DFT results

Compound; Symmetry; Case; Functional; Result
Na3Cu3P2S8; P1, triclinic; -; DFT (r2SCAN); "cell length a 6.117 Å; cell parameter along the b axis 6.229 Å; lattice parameter c 8.466 Å; theoretical density 2.979 g cm⁻³; mean nearest-neighbour distance 2.221 Å; S–neighbour distance averaged over the 2 closest atoms 2.181 Å"
(101) W4Rh5Zn surface; P4/mmm, tetragonal; 10.9 Å film; HSEsol; N(E) within ~0.2 eV of EF 0.538 states/eV per atom
Pd2Au5Ag2; C2/m, monoclinic; -; DFT (PBEsol); formation energy from the elements -0.09 eV per atom
Nb3Au2; I4/mmm, tetragonal; substitutional molybdenum on the gold site (MoAu), 1 in 10; hybrid DFT (HSE06); N(E) within ~0.4 eV of EF 0.527 states/eV per atom